Relaxed structures from a DFT study of interstitial Be at the Ga core of the 30° Shockley partial in GaSb (F-43m)

They can include metastable forms and reference structures, such as a clean host or a free molecule. Learned potentials proposed many of the starting structures, and made any amorphous part.

The defect in the dipole's cell (BeGa288Sb288, charge +1), relaxed in r2SCAN:
577
Lattice="23.1983 -21.2788 1.0439 21.9976 21.2788 -0.9209 0 0 17.3492" pbc="T T T"
Sb 13.513 10.184 -0.386
Ga 31.074 11.063 -0.308
Sb 18.601 6.639 -0.196
Sb 26.127 6.623 -0.162
Ga 21.112 7.512 -0.162
Ga 28.623 7.502 -0.219
Sb 21.083 10.168 -0.176
Sb 28.59 10.155 -0.225
Ga 23.59 11.047 -0.171
Ga 16.039 11.056 -0.247
Sb 16.067 13.721 -0.216
Ga 26.09 14.588 -0.164
Sb 23.706 3.085 -0.076
Ga 18.669 3.985 -0.123
Ga 26.201 3.97 -0.102
Sb 23.59 13.704 -0.132
Ga 18.591 14.595 -0.143
Sb 26.118 17.245 -0.083
Sb 18.658 17.254 -0.05
Ga 21.178 18.154 -0.026
Ga 23.828 0.432 0.054
Ga 16.458 0.451 0.062
Sb 14.015 -0.481 0.154
Ga 14.035 -3.144 0.309
Ga 29.065 -3.1 0.271
Sb 31.693 -7.495 0.434
Sb 34.225 -3.867 0.433
Ga 11.608 -6.828 0.506
Ga 34.21 -6.556 0.534
Sb 11.625 -4.214 0.513
Sb 9.077 -7.583 0.644
Ga 6.606 -3.129 0.774
Ga 36.768 -3.025 0.933
Sb 6.648 -0.451 0.937
Ga 4.212 0.484 1.051
Sb 44.594 -0.457 1.189
Ga 42.119 0.449 1.257
Sb 4.564 3.125 1.31
Ga 7.12 3.994 1.378
Sb 36.919 -0.383 1.497
Sb 7.178 6.655 1.483
Ga 37.314 4.037 1.63
Sb 37.349 6.678 1.669
Ga 9.715 7.506 1.695
Sb 12.357 3.047 1.834
Ga 32.357 7.566 1.808
Sb 32.34 10.204 1.834
Ga 12.254 11.104 1.754
Sb 34.85 3.133 1.899
Sb 14.808 6.638 1.864
Sb 29.885 6.63 1.938
Sb 17.308 10.179 1.936
Sb 10.364 -0.673 2.008
Ga 14.863 3.978 1.952
Ga 29.953 3.973 2
Sb 22.37 6.626 2.016
Ga 17.325 7.519 1.958
Ga 24.872 7.504 2.007
Sb 24.839 10.159 1.995
Ga 27.338 11.037 1.952
Ga 19.824 11.053 1.99
Sb 19.838 13.713 2.03
Sb 27.329 13.689 1.986
Ga 22.348 14.596 2.047
Sb 19.939 3.093 2.069
Sb 27.464 3.088 2.068
Ga 22.441 3.972 2.08
Sb 22.4 17.255 2.138
Ga 24.906 18.153 2.113
Sb 25.126 -0.454 2.215
Sb 32.677 -0.358 2.161
Ga 20.094 0.444 2.244
Ga 27.617 0.435 2.175
Sb 17.606 -0.448 2.292
Ga 12.732 0.44 2.266
Sb 20.261 -18.165 2.394
Ga 22.764 -17.262 2.355
Sb 22.834 -14.606 2.439
Ga 25.345 -13.718 2.447
Ga 22.829 -6.641 2.445
Sb 22.768 -3.986 2.374
Ga 17.752 -3.102 2.4
Ga 25.272 -3.107 2.378
Ga 17.843 -13.717 2.504
Sb 17.851 -11.064 2.529
Sb 25.373 -11.059 2.478
Ga 20.349 -10.179 2.48
Ga 27.889 -10.174 2.524
Sb 20.328 -7.524 2.462
Sb 27.888 -7.512 2.497
Ga 15.313 -6.662 2.542
Sb 15.271 -4.007 2.487
Sb 30.378 -3.948 2.479
Ga 32.893 -3.004 2.535
Ga 30.406 -6.614 2.577
Ga 10.335 -3.263 2.619
Be 34.837 0.724 2.623
Sb 32.94 -11.092 2.688
Ga 12.849 -10.222 2.668
Sb 12.834 -7.58 2.699
Sb 35.474 -7.494 2.74
Ga 7.824 -6.714 2.829
Sb 7.839 -4.071 2.889
Ga 38.006 -6.647 2.983
Ga 8.108 0.456 2.997
Sb 38.061 -3.983 3.076
Ga 40.609 -3.127 3.169
Sb 3.049 -0.457 3.223
Ga 0.576 0.458 3.293
Sb 40.882 -0.472 3.407
Sb 8.429 3.071 3.533
Ga 38.426 0.422 3.597
Sb 38.542 3.106 3.758
Ga 10.996 3.888 3.926
Sb 10.992 6.579 3.896
Ga 36.113 7.554 3.856
Ga 33.616 4.147 4.049
Sb 33.595 6.758 3.976
Ga 13.512 7.505 4.007
Sb 13.514 10.185 3.951
Ga 31.091 11.055 4.027
Sb 18.594 6.633 4.143
Ga 28.633 7.514 4.113
Sb 28.596 10.166 4.11
Ga 16.036 11.065 4.091
Sb 16.056 13.733 4.124
Sb 16.147 3.092 4.164
Sb 31.193 3.095 4.169
Ga 18.662 3.976 4.218
Ga 26.204 3.97 4.232
Sb 26.138 6.626 4.172
Ga 21.106 7.51 4.177
Sb 21.083 10.167 4.161
Ga 23.59 11.049 4.167
Sb 23.601 13.709 4.203
Ga 18.58 14.599 4.201
Ga 26.105 14.595 4.172
Ga 31.314 0.422 4.326
Sb 23.712 3.088 4.258
Sb 18.637 17.258 4.3
Sb 26.155 17.255 4.251
Ga 21.156 18.153 4.319
Sb 28.834 -0.45 4.378
Sb 21.389 -0.449 4.399
Ga 16.289 0.447 4.43
Ga 23.875 0.436 4.375
Sb 23.997 -18.158 4.518
Ga 26.518 -17.257 4.53
Ga 21.508 -3.102 4.533
Sb 13.788 -0.475 4.548
Ga 19.026 -17.266 4.585
Sb 26.595 -14.6 4.62
Ga 21.584 -13.72 4.615
Sb 21.601 -11.062 4.646
Ga 24.108 -10.179 4.643
Sb 24.092 -7.522 4.623
Ga 19.075 -6.645 4.632
Ga 26.603 -6.645 4.649
Sb 19.016 -3.991 4.566
Sb 26.548 -3.989 4.568
Ga 14.007 -3.125 4.65
Ga 29.056 -3.095 4.608
Sb 19.085 -14.61 4.656
Ga 29.119 -13.719 4.684
Sb 29.157 -11.054 4.706
Ga 16.604 -10.184 4.708
Sb 16.582 -7.534 4.696
Sb 14.118 -11.091 4.802
Ga 31.682 -10.171 4.828
Sb 31.7 -7.493 4.771
Sb 34.254 -3.871 4.77
Ga 11.546 -6.652 4.853
Ga 34.219 -6.555 4.87
Sb 11.521 -3.982 4.865
Sb 9.07 -7.575 4.982
Ga 34.873 0.703 4.956
Ga 6.667 -3.142 5.106
Sb 6.913 -0.475 5.214
Ga 36.821 -3.064 5.251
Ga 4.413 0.456 5.342
Sb 44.509 -0.458 5.559
Ga 42.03 0.449 5.643
Sb 4.592 3.114 5.637
Sb 37.127 -0.445 5.722
Ga 7.135 3.985 5.696
Sb 7.189 6.65 5.807
Ga 37.322 4.061 5.935
Sb 37.361 6.697 6.007
Ga 9.721 7.505 6.025
Sb 34.876 3.139 6.101
Ga 12.254 11.103 6.092
Sb 12.318 3.029 6.191
Sb 14.795 6.622 6.207
Ga 32.358 7.565 6.181
Sb 32.34 10.203 6.187
Ga 14.844 3.955 6.297
Ga 29.932 3.989 6.319
Sb 29.879 6.642 6.279
Ga 17.316 7.51 6.295
Ga 24.875 7.503 6.339
Sb 17.304 10.172 6.269
Sb 24.838 10.157 6.331
Ga 19.822 11.048 6.326
Ga 27.337 11.032 6.291
Sb 27.324 13.683 6.33
Sb 32.795 -0.357 6.413
Sb 19.944 3.094 6.404
Sb 27.452 3.088 6.41
Ga 22.445 3.972 6.415
Sb 22.373 6.627 6.351
Sb 19.841 13.708 6.362
Ga 22.351 14.595 6.379
Ga 24.916 18.158 6.437
Ga 20.117 0.443 6.54
Ga 27.586 0.433 6.538
Sb 22.409 17.254 6.464
Sb 17.638 -0.453 6.562
Sb 25.102 -0.455 6.572
Sb 20.249 -18.165 6.739
Ga 22.755 -17.262 6.698
Sb 22.767 -3.986 6.716
Ga 17.754 -3.107 6.723
Ga 25.269 -3.106 6.716
Sb 22.827 -14.606 6.778
Ga 17.853 -13.706 6.837
Ga 25.338 -13.713 6.787
Sb 25.37 -11.055 6.816
Ga 20.352 -10.174 6.821
Sb 20.327 -7.521 6.805
Sb 27.888 -7.512 6.832
Ga 22.829 -6.641 6.786
Sb 15.273 -4.012 6.806
Sb 30.38 -3.951 6.808
Ga 32.889 -2.993 6.845
Ga 12.566 0.424 6.767
Sb 17.855 -11.056 6.869
Ga 27.887 -10.173 6.863
Ga 15.319 -6.666 6.866
Ga 30.407 -6.616 6.91
Sb 32.941 -11.094 7.023
Ga 12.849 -10.227 6.969
Sb 12.837 -7.586 6.963
Sb 35.471 -7.496 7.081
Ga 10.305 -3.258 7.144
Ga 7.817 -6.725 7.175
Ga 37.999 -6.645 7.335
Sb 7.815 -4.085 7.263
Sb 38.045 -3.981 7.443
Ga 40.586 -3.113 7.521
Sb 3.102 -0.45 7.485
Ga 7.936 0.481 7.503
Ga 0.625 0.459 7.572
Sb 10.288 -0.666 7.756
Sb 40.76 -0.45 7.802
Sb 8.39 3.094 7.889
Ga 38.269 0.478 7.955
Sb 38.506 3.138 8.095
Sb 10.981 6.586 8.238
Ga 36.106 7.565 8.193
Ga 10.974 3.9 8.276
Ga 33.646 4.006 8.298
Sb 33.624 6.662 8.309
Ga 13.506 7.505 8.345
Sb 13.513 10.183 8.288
Sb 28.59 10.157 8.45
Ga 16.039 11.057 8.428
Ga 31.076 11.06 8.364
Ga 31.401 0.469 8.527
Sb 16.167 3.089 8.5
Sb 31.178 3.116 8.487
Sb 18.601 6.64 8.479
Sb 26.127 6.624 8.511
Ga 21.113 7.512 8.513
Ga 28.622 7.506 8.455
Sb 21.083 10.168 8.499
Ga 23.59 11.046 8.504
Sb 16.066 13.722 8.458
Sb 23.59 13.704 8.542
Ga 18.589 14.597 8.531
Ga 26.091 14.587 8.511
Sb 23.703 3.085 8.598
Ga 18.67 3.986 8.552
Ga 26.196 3.971 8.571
Sb 26.118 17.245 8.592
Sb 18.656 17.256 8.624
Ga 21.177 18.155 8.65
Sb 21.336 -0.449 8.746
Sb 28.907 -0.445 8.685
Ga 23.826 0.432 8.72
Ga 16.459 0.451 8.737
Sb 24.008 -18.159 8.848
Sb 14.016 -0.481 8.829
Ga 19.011 -17.268 8.925
Ga 26.529 -17.26 8.856
Sb 26.599 -14.604 8.948
Sb 19.001 -3.987 8.905
Sb 26.553 -3.984 8.903
Ga 21.495 -3.102 8.87
Ga 29.064 -3.094 8.936
Sb 19.078 -14.61 8.995
Ga 21.579 -13.722 8.955
Ga 29.125 -13.731 9.015
Sb 21.603 -11.064 8.984
Sb 29.157 -11.064 9.041
Ga 16.593 -10.186 9.047
Ga 24.109 -10.179 8.982
Sb 16.566 -7.533 9.037
Sb 24.096 -7.522 8.96
Ga 19.061 -6.642 8.971
Ga 26.607 -6.641 8.984
Ga 14.035 -3.144 8.984
Sb 14.095 -11.065 9.141
Sb 31.691 -7.499 9.109
Sb 34.223 -3.875 9.101
Ga 31.68 -10.177 9.164
Ga 11.609 -6.829 9.181
Ga 34.209 -6.56 9.209
Sb 11.626 -4.215 9.187
Sb 9.078 -7.585 9.317
Ga 6.606 -3.13 9.45
Ga 36.768 -3.04 9.607
Sb 6.647 -0.451 9.612
Ga 4.211 0.483 9.726
Sb 44.588 -0.456 9.865
Ga 42.108 0.446 9.932
Sb 4.564 3.124 9.985
Sb 36.944 -0.399 10.1
Ga 7.12 3.993 10.053
Sb 7.177 6.654 10.157
Ga 37.316 4.051 10.305
Sb 37.353 6.691 10.343
Ga 9.714 7.504 10.37
Ga 12.253 11.099 10.429
Sb 12.357 3.047 10.509
Sb 34.829 3.223 10.506
Sb 14.808 6.638 10.539
Ga 32.36 7.561 10.477
Sb 32.34 10.201 10.507
Ga 14.863 3.978 10.626
Sb 29.885 6.635 10.613
Ga 17.326 7.519 10.633
Sb 17.307 10.179 10.611
Ga 27.34 11.036 10.628
Sb 10.364 -0.674 10.683
Sb 19.94 3.093 10.745
Sb 27.459 3.089 10.741
Ga 29.944 3.98 10.677
Sb 22.372 6.626 10.691
Ga 24.874 7.503 10.682
Sb 24.84 10.158 10.67
Ga 19.824 11.053 10.664
Sb 19.838 13.713 10.703
Sb 27.33 13.688 10.661
Ga 22.348 14.597 10.721
Sb 32.519 -0.438 10.778
Ga 27.606 0.435 10.831
Ga 22.443 3.971 10.756
Sb 22.401 17.255 10.812
Ga 24.906 18.153 10.788
Sb 25.118 -0.454 10.882
Ga 12.732 0.439 10.941
Ga 20.097 0.443 10.919
Ga 22.761 -17.265 11.03
Sb 22.767 -3.986 11.048
Ga 25.269 -3.106 11.049
Sb 17.609 -0.448 10.966
Sb 20.257 -18.167 11.068
Sb 22.831 -14.609 11.113
Ga 25.342 -13.723 11.121
Sb 20.328 -7.523 11.136
Ga 22.829 -6.641 11.119
Sb 30.35 -3.977 11.15
Ga 17.753 -3.102 11.074
Ga 17.846 -13.709 11.178
Sb 17.852 -11.059 11.204
Sb 25.368 -11.064 11.153
Ga 20.35 -10.177 11.155
Ga 27.883 -10.184 11.198
Sb 27.876 -7.525 11.17
Ga 15.313 -6.662 11.217
Sb 15.271 -4.007 11.162
Ga 32.86 -3.053 11.198
Ga 12.848 -10.223 11.344
Ga 30.392 -6.637 11.251
Ga 10.335 -3.263 11.293
Ga 34.809 0.705 11.308
Sb 32.939 -11.095 11.362
Sb 12.834 -7.58 11.374
Sb 35.474 -7.499 11.414
Ga 7.825 -6.716 11.504
Sb 7.84 -4.072 11.563
Ga 38.006 -6.652 11.661
Ga 8.108 0.455 11.672
Sb 38.059 -3.99 11.753
Ga 40.608 -3.128 11.845
Sb 3.047 -0.457 11.898
Ga 0.573 0.457 11.967
Sb 40.876 -0.473 12.088
Ga 38.404 0.389 12.217
Sb 8.429 3.071 12.207
Sb 38.532 3.081 12.423
Ga 36.111 7.553 12.532
Ga 10.996 3.888 12.601
Sb 10.992 6.579 12.571
Sb 13.514 10.184 12.627
Ga 33.622 4.164 12.667
Sb 33.589 6.773 12.66
Ga 13.512 7.504 12.682
Ga 31.093 11.052 12.701
Sb 16.148 3.092 12.839
Sb 31.201 3.091 12.83
Sb 18.595 6.632 12.818
Sb 26.14 6.624 12.848
Ga 28.635 7.513 12.791
Sb 21.084 10.167 12.835
Sb 28.597 10.165 12.787
Ga 23.591 11.049 12.841
Ga 16.036 11.064 12.768
Sb 16.057 13.731 12.802
Ga 26.106 14.595 12.847
Ga 31.244 0.41 12.93
Sb 23.714 3.088 12.935
Ga 18.663 3.975 12.893
Ga 26.208 3.969 12.91
Ga 21.107 7.509 12.852
Sb 23.601 13.708 12.877
Ga 18.581 14.595 12.875
Sb 26.155 17.255 12.925
Sb 18.639 17.254 12.973
Ga 21.156 18.152 12.994
Sb 28.783 -0.459 13.054
Sb 21.392 -0.449 13.075
Ga 16.291 0.447 13.105
Ga 23.879 0.436 13.051
Sb 23.995 -18.159 13.193
Ga 26.517 -17.258 13.205
Sb 19.017 -3.991 13.241
Sb 26.538 -3.995 13.242
Ga 21.509 -3.102 13.208
Sb 13.79 -0.475 13.222
Ga 19.014 -17.274 13.255
Sb 19.081 -14.616 13.329
Sb 26.593 -14.602 13.295
Ga 21.58 -13.724 13.29
Sb 21.598 -11.066 13.321
Ga 24.104 -10.183 13.318
Sb 24.087 -7.526 13.298
Ga 26.597 -6.651 13.324
Ga 19.075 -6.645 13.307
Ga 14.008 -3.125 13.325
Ga 29.045 -3.102 13.28
Ga 29.117 -13.721 13.359
Sb 29.155 -11.057 13.381
Ga 16.604 -10.184 13.383
Sb 16.582 -7.534 13.371
Sb 31.695 -7.499 13.445
Sb 34.243 -3.88 13.438
Sb 14.119 -11.091 13.479
Ga 31.68 -10.176 13.503
Ga 11.546 -6.652 13.527
Ga 34.216 -6.565 13.543
Sb 11.521 -3.982 13.54
Sb 9.071 -7.578 13.656
Ga 6.667 -3.143 13.78
Ga 34.858 0.694 13.816
Ga 36.808 -3.076 13.926
Sb 6.913 -0.476 13.888
Ga 4.414 0.456 14.016
Sb 44.507 -0.457 14.235
Ga 42.028 0.45 14.316
Sb 4.592 3.114 14.311
Sb 37.146 -0.459 14.406
Ga 7.135 3.985 14.371
Sb 7.189 6.65 14.482
Ga 37.334 4.043 14.607
Sb 37.359 6.684 14.68
Ga 9.721 7.505 14.7
Sb 34.856 3.191 14.774
Ga 12.254 11.104 14.767
Sb 12.318 3.028 14.866
Sb 14.795 6.622 14.882
Ga 32.353 7.568 14.863
Sb 17.305 10.171 14.944
Sb 32.34 10.206 14.867
Sb 32.685 -0.394 15.045
Ga 14.844 3.955 14.971
Ga 29.952 3.976 14.993
Sb 22.374 6.626 15.026
Sb 29.881 6.633 14.956
Ga 17.316 7.508 14.97
Ga 24.876 7.502 15.014
Sb 24.839 10.157 15.006
Ga 19.822 11.047 15
Ga 27.338 11.032 14.966
Sb 19.842 13.706 15.037
Sb 27.324 13.683 15.005
Sb 19.945 3.094 15.079
Sb 27.463 3.089 15.089
Ga 22.446 3.972 15.091
Ga 22.352 14.595 15.053
Sb 22.41 17.254 15.138
Ga 24.916 18.158 15.111
Sb 17.641 -0.453 15.237
Ga 20.121 0.443 15.216
Ga 27.58 0.436 15.227
Sb 25.099 -0.456 15.255
Sb 20.242 -18.165 15.412
Ga 22.751 -17.263 15.372
Sb 22.766 -3.987 15.392
Ga 17.755 -3.107 15.398
Ga 25.268 -3.108 15.394
Ga 12.566 0.423 15.441
Sb 22.825 -14.607 15.453
Ga 17.849 -13.711 15.511
Ga 25.336 -13.715 15.462
Sb 17.853 -11.06 15.544
Sb 25.368 -11.057 15.491
Ga 20.35 -10.177 15.495
Ga 27.886 -10.176 15.538
Sb 20.326 -7.523 15.481
Sb 27.884 -7.515 15.507
Ga 15.319 -6.666 15.542
Ga 22.827 -6.643 15.462
Sb 15.274 -4.012 15.481
Sb 30.368 -3.957 15.482
Ga 32.884 -3.026 15.52
Ga 12.849 -10.226 15.645
Sb 12.837 -7.585 15.639
Ga 30.403 -6.622 15.584
Sb 32.941 -11.094 15.698
Sb 35.471 -7.495 15.756
Ga 7.818 -6.726 15.849
Ga 10.305 -3.258 15.818
Sb 7.816 -4.085 15.938
Ga 38 -6.644 16.012
Sb 38.043 -3.978 16.12
Ga 40.589 -3.121 16.195
Sb 3.104 -0.449 16.159
Ga 0.627 0.459 16.245
Ga 7.936 0.482 16.177
Sb 10.287 -0.666 16.43
Sb 40.773 -0.459 16.48
Sb 8.39 3.094 16.564
Ga 38.282 0.449 16.672
Sb 38.503 3.119 16.774
Sb 10.982 6.586 16.913
Ga 36.113 7.566 16.867
Ga 10.974 3.9 16.95
Ga 33.667 4.021 17.039
Sb 33.628 6.675 16.993
Ga 13.506 7.506 17.02
Sb 16.166 3.089 17.174
Sb 31.2 3.099 17.168
Ga 31.401 0.442 17.264
Sb 28.902 -0.453 17.375
Sb 21.338 -0.449 17.424
Ga 34.667 0.805 17.351
Sb 24.008 -18.158 17.521
Ga 26.529 -17.259 17.53
Ga 21.496 -3.102 17.546
Ga 19.009 -17.272 17.602
Sb 26.6 -14.602 17.622
Ga 21.577 -13.724 17.631
Sb 24.096 -7.523 17.635
Ga 19.061 -6.642 17.647
Sb 19.002 -3.987 17.58
Sb 26.554 -3.986 17.58
Sb 19.075 -14.614 17.669
Ga 29.126 -13.729 17.689
Sb 21.601 -11.066 17.659
Sb 29.158 -11.062 17.716
Ga 16.594 -10.185 17.721
Ga 24.108 -10.18 17.657
Sb 16.567 -7.532 17.712
Ga 26.607 -6.643 17.661
Sb 14.098 -11.064 17.816
Ga 31.681 -10.174 17.839
